First-principles data

N_O in a-In$_2$O$_3$ (on a fourfold-coordinated O site with In neighbors at 2.09, 2.14, 2.21 and 2.27 Å in the defect-free host) was studied in HSE06 hybrid DFT (remark: a learned potential made the glass; not checked against measurements, and a related check on crystals missed; a single hole may be bound too weakly; one site in one model), where its effective Hubbard correlation energy U of the defect equals -0.78 eV. Within HISS, an interstitial O2 molecule in amorphous In-Ga oxide (In:Ga = 1:1) (at a site beside a void where it rests at charge 0 as a triplet O2 molecule, with O bonded to no metal, and O bonded to no metal) (remark: a learned potential made the glass; not checked against measurements, and a related check on crystals missed; one site in one model; includes a lasting rearrangement of the glass) is found to have an effective Hubbard correlation energy U of the defect of -0.52 eV. interstitial H near the interface of ZrO2/SiO2 on Si(001) (1.0 Å into the Si from interface 1, the upper (001) face of Si against SiO2, bonded to 2 Si at charge +1, bonded to 1 Zr at charge -1) was studied in HISS (remark: one site in one model; a lower state of another sort isn't counted; its depth differs with its charge; the same calculation in HSE06 missed its lab check), where its defect effective U parameter centered on charge state 0 equals -2.13 eV. N on O's site in amorphous In-Ga-Zn oxide (In:Ga:Zn = 1:4:1) (at an O site originally bonded to Ga at 1.91 Å, Zn at 1.92 Å, In at 2.44 Å) was studied in HSE06 hybrid DFT (remark: a learned potential made the glass; not checked against measurements, and a related check on crystals missed; a single hole may be bound too weakly; one site in one model), where its effective Hubbard correlation energy U of the defect equals -0.06 eV. Within TASK, interstitial oxygen near the interface between amorphous Al$_2$O$_3$ and the underlying amorphous InGaZnO$_4$ (3.9 Å into the amorphous InGaZnO4 from interface 1, bonded to 1 Ga + 2 O at charge +2, bonded to 1 Ga + 2 In at charge -2) (remark: one site in one model; the same calculation in HSE06 missed its lab check) is found to have a defect effective U parameter centered on charge state -1 of 0.05 eV. N on O's site in amorphous InGaZnO4 (at an O site originally bonded to Ga at 1.85 Å, Ga at 1.86 Å, Zn at 2.11 Å) was studied in HSE06 hybrid DFT (remark: a learned potential made the glass; not checked against measurements, and a related check on crystals missed; a single hole may be bound too weakly; one site in one model; includes a lasting rearrangement of the glass), where its effective Hubbard correlation energy U of the defect equals -0.20 eV. interstitial H near the SiO$_2$/Si$_{0.5}$Ge$_{0.5}$(001) interface, with Si$_{0.5}$Ge$_{0.5}$ strained to match Si (8.4 Å into Si$_{0.5}$Ge$_{0.5}$ from interface 1, bonded to 1 Ge + 1 Si at charge +1 and to 1 Si at charge -1) was studied in r2SCAN meta-GGA (remark: one site in one model; the same calculation in HSE06 missed its lab check), where its defect effective U parameter centered on charge state 0 equals -0.42 eV. V_O defect in the interface region of a-Al$_2$O$_3$ on a-InGaZn$_4$O$_7$ (layer: amorphous InGaZn$_4$O$_7$, distance from interface 2: 2.6 Å, bonded atoms: 3 In) was studied in HSE06 hybrid DFT (remark: one site in one model; not converged with the cell's size; a lower structure may be missing; this method missed its lab check), where its defect effective U parameter centered on charge state +1 equals -0.02 eV. Within HSE06 hybrid DFT, interstitial O in amorphous In-Ga-Zn oxide (In:Ga:Zn = 1:3:6) (at a site where it rests at charge 0 as a peroxide ion, with O bonded to Ga at 1.88 Å, Zn at 2.04 Å, and O bonded to Ga at 1.99 Å, Zn at 2.00 Å) (remark: a learned potential made the glass; not checked against measurements, and a related check on crystals missed; a single hole may be bound too weakly; one site in one model; a lower form of another sort isn't counted) is found to have an effective Hubbard correlation energy U of the defect of -1.26 eV. Within HISS, V_O defect in the interface region of a-ZrO$_2$ on a-Al$_2$O$_3$ (layer: amorphous ZrO$_2$, distance from interface 2: 5.6 Å, bonded atoms: 3 Zr) (remark: one site in one model; a nearby site is lower; a lower state of another sort isn't counted; the defect moves or rebonds away from this site; includes a wider rearrangement of the stack; not converged with the cell's size; a lower structure may be missing; the same calculation in HSE06 missed its lab check) is found to have a defect effective U parameter centered on charge state +1 of 0.77 eV. Within r2SCAN meta-GGA, amorphous indium gallium zinc oxide (In:Ga:Zn = 4:1:1 in atomic ratio) with interstitial oxygen (site that at defect charge 0 hosts a peroxo group, with three O–In bonds of 2.22, 2.30 and 2.30 Å from one O and two of 2.16 and 2.17 Å from the other) (remark: a learned potential made the glass; not checked against measurements, and a related check on crystals missed; a single hole may be bound too weakly; one site in one model; includes a lasting rearrangement of the glass) is found to have an effective Hubbard correlation energy U of the defect of -0.62 eV. an N vacancy close to the Si$_3$N$_4$/Al$_{0.25}$Ga$_{0.75}$N interface for the two polar orientations of Al$_{0.25}$Ga$_{0.75}$N (0.8 Å inside Al$_{0.25}$Ga$_{0.75}$N from its N-polar (000$\bar{1}$) interface with Si$_3$N$_4$ (interface 2), bonded to 3 Ga and 1 Si) was studied in HISS (remark: one site in one model; the same calculation in HSE06 missed its lab check), where its defect effective U parameter centered on charge state +2 equals -0.51 eV, its defect effective U parameter centered on charge state +1 equals 2.43 eV, its defect effective U parameter centered on charge state 0 equals 0.15 eV and its defect effective U parameter centered on charge state -1 equals 1.15 eV. Within r2SCAN meta-GGA, H_i near the SiO$_2$/Si(001) interface in model 2 (bonded to 2 Si (charge +1) or 1 Si (charge -1), 0.1 Å into Si from interface 2) (remark: one site in one model; includes a wider rearrangement of the stack; the same calculation in HSE06 missed its lab check) is found to have a defect effective U parameter centered on charge state 0 of 0.26 eV. interstitial hydrogen near the interface between amorphous HfO$_2$ and the underlying amorphous In$_3$GaZn$_2$O$_8$ (on the a-In$_3$GaZn$_2$O$_8$ side, 3.0 Å from interface 1, bonds: 1 O at charge +1, 1 Hf and 1 Zn at charge -1) was studied in HISS (remark: one site in one model; its depth differs with its charge; the same calculation in HSE06 missed its lab check), where its defect effective U parameter centered on charge state 0 equals -4.26 eV. Within r2SCAN meta-GGA, a peroxo defect of charge +2 arising from hole self-trapping in noncrystalline In-Ga oxide (In:Ga molar ratio 1:2) (within a few Å of a VBM O site, initial bonds: O–Ga 1.84 Å, O–Ga 1.88 Å, O–Ga 1.96 Å) (remark: a learned potential made the glass; not checked against measurements, and a related check on crystals missed; a single hole may be bound too weakly; one site in one model) is found to have an effective Hubbard correlation energy U of the defect of -0.21 eV. Within r2SCAN meta-GGA, a Ga vacancy near the interface of Al2O3 on GaN(0001) (6.1 Å into the GaN from interface 1, the Ga face, (0001), of GaN against Al2O3, at a site bonded to 4 N) (remark: one site in one model; the defect moves or rebonds away from this site; not converged with the cell's size; the same calculation in HSE06 missed its lab check) is found to have a defect effective U parameter centered on charge state +3 of 0.78 eV. a Si dangling bond (backed by three C) near the interface of SiO2 on 4H-SiC(11-20) (0.8 Å into the 4H-SiC from interface 1) was studied in HSE06 hybrid DFT (remark: one site in one model; this method failed its lab check), where its defect effective U parameter centered on charge state 0 equals 1.25 eV. Within HISS, an interstitial O2 molecule in amorphous Ga-Zn oxide (Ga:Zn = 1:5) (at a site beside a void where it rests at charge 0 as a triplet O2 molecule, with O bonded to no metal, and O bonded to Zn at 2.46 Å) (remark: a learned potential made the glass; not checked against measurements, and a related check on crystals missed; one site in one model; includes a lasting rearrangement of the glass) is found to have an effective Hubbard correlation energy U of the defect of 0.65 eV. a missing O atom near the SiO$_2$-on-Si$_3$N$_4$ interface (layer: amorphous SiO$_2$, distance from interface 2: 1.4 Å, bonded atoms: 2 Si) was studied in r2SCAN meta-GGA (remark: one site in one model; the defect moves or rebonds away from this site; the same calculation in HSE06 missed its lab check), where its defect effective U parameter centered on charge state +1 equals -0.58 eV. amorphous indium gallium zinc oxide (In:Ga:Zn = 2:3:1 in atomic ratio) with interstitial oxygen (at a site where it rests at charge 0 as a peroxide ion, with O bonded to Ga at 1.93 Å, In at 2.18 Å, In at 2.41 Å, and O bonded to Ga at 2.04 Å, Ga at 2.25 Å) was studied in DD-PBE0 (remark: a learned potential made the glass; not checked against measurements, and a related check on crystals missed; a single hole may be bound too weakly; one site in one model), where its effective Hubbard correlation energy U of the defect equals -0.54 eV. Within DD-PBE0, an interstitial O2 molecule in amorphous In-Ga-Zn oxide (In:Ga:Zn = 3:1:1) (at a site beside a void where it rests at charge 0 as a triplet O2 molecule, with O bonded to no metal, and O bonded to In at 2.61 Å) (remark: a learned potential made the glass; not checked against measurements, and a related check on crystals missed; one site in one model) is found to have an effective Hubbard correlation energy U of the defect of 0.53 eV. oxygen vacancy near the Al$_2$O$_3$/Si(001) interface (in amorphous Al$_2$O$_3$, 1.4 Å from interface 1 (Al$_2$O$_3$ on the top Si(001) surface), site bonded to 2 Al and 1 Si) was studied in HISS (remark: one site in one model; a nearby site is lower; a lower state of another sort isn't counted; a lower structure may be missing; the same calculation in HSE06 missed its lab check), where its defect effective U parameter centered on charge state +1 equals 0.92 eV. the N_O defect in a-In-Zn-O (In/Zn = 1/3) (O site originally coordinated by three Zn at 1.96, 1.96 and 1.99 Å and one In at 2.18 Å) was studied in DD-PBE0 (remark: a learned potential made the glass; not checked against measurements, and a related check on crystals missed; a single hole may be bound too weakly; one site in one model; may include the glass's own relaxation), where its effective Hubbard correlation energy U of the defect equals 0.26 eV. Within r2SCAN meta-GGA, In on As's site near the interface of Al2O3 on In-terminated InAs(001) (5.1 Å into the InAs from interface 1, the upper cation-terminated (001) face of InAs against Al2O3, at a site bonded to 4 In) (remark: one site in one model; the same calculation in HSE06 missed its lab check) is found to have a defect effective U parameter centered on charge state -1 of 0.30 eV. N on O's site in amorphous In-Ga-Zn oxide (In:Ga:Zn = 1:2:1) (at an O site originally bonded to Zn at 1.87 Å, Zn at 1.91 Å, In at 1.99 Å) was studied in HISS (remark: a learned potential made the glass; not checked against measurements, and a related check on crystals missed; a single hole may be bound too weakly; one site in one model; includes a lasting rearrangement of the glass), where its effective Hubbard correlation energy U of the defect equals 0.81 eV. Within r2SCAN meta-GGA, near-interface trivalent silicon (two N back bonds, one O back bond), Si$_4$O$_5$N$_2$ on Si(001) (4.1 Å into the a-Si$_4$O$_5$N$_2$ from interface 1) (remark: one site in one model; the same calculation in HSE06 missed its lab check) is found to have a defect effective U parameter centered on charge state 0 of 1.53 eV. a-Ga$_2$O$_3$ with interstitial O (at a site where it relaxes in charge state 0 to a peroxide ion, with O–Ga bonds of 1.95 and 1.97 Å on one O and 1.91 and 2.03 Å on the other) was studied in HISS (remark: a learned potential made the glass; not checked against measurements, and a related check on crystals missed; a single hole may be bound too weakly; one site in one model), where its effective Hubbard correlation energy U of the defect equals -0.70 eV. Within HISS, an interstitial O$_2$ molecule in a-InGaZnO of composition In:Ga:Zn = 2:1:3 (void-edge site that at charge 0 holds triplet O$_2$ bound end-on to Zn, O–Zn = 2.15 Å, distal O not bonded to a metal) (remark: a learned potential made the glass; not checked against measurements, and a related check on crystals missed; one site in one model) is found to have an effective Hubbard correlation energy U of the defect of 0.93 eV. Within HSE06 hybrid DFT, nitrogen substituting for oxygen in amorphous indium gallium zinc oxide (In:Ga:Zn = 1:3:2) (O site originally coordinated by three Ga at 1.86, 1.87 and 2.19 Å and one In at 2.30 Å) (remark: a learned potential made the glass; not checked against measurements, and a related check on crystals missed; a single hole may be bound too weakly; one site in one model; includes a lasting rearrangement of the glass) is found to have an effective Hubbard correlation energy U of the defect of -0.72 eV. Within HISS, N on O's site in amorphous In-Ga-Zn oxide (In:Ga:Zn = 5:1:3) (at an O site originally bonded to Zn at 1.99 Å, In at 2.05 Å, In at 2.09 Å) (remark: a learned potential made the glass; not checked against measurements, and a related check on crystals missed; a single hole may be bound too weakly; one site in one model) is found to have an effective Hubbard correlation energy U of the defect of 1.76 eV. Within HSE06 hybrid DFT, self-trapped holes (a peroxide at charge +2) in amorphous In-Ga-Zn oxide (In:Ga:Zn = 2:1:2) (on atoms within a few Å of an O site at the top of the valence band, originally bonded to In at 2.06 Å, In at 2.08 Å, Zn at 2.09 Å, Zn at 2.20 Å) (remark: a learned potential made the glass; not checked against measurements, and a related check on crystals missed; a single hole may be bound too weakly; one site in one model; a lower form of another sort isn't counted) is found to have an effective Hubbard correlation energy U of the defect of -0.48 eV. a single O$_2$ molecule in an interstitial position in amorphous 1:1 Ga-Zn oxide (void-adjacent site where it sits as triplet O$_2$ in charge state 0, neither O bonded to a metal) was studied in HSE06 hybrid DFT (remark: a learned potential made the glass; not checked against measurements, and a related check on crystals missed; one site in one model), where its effective Hubbard correlation energy U of the defect equals 0.17 eV.